Calculated properties

* Al3As2Sb [Pmn21]: r2SCAN (remark: without LO-TO splitting) highest Γ-point phonon frequency 376 cm^-1
* BrClGe [C2/m]: r2SCAN+rVV10 theoretical E_g (direct) 2.807 eV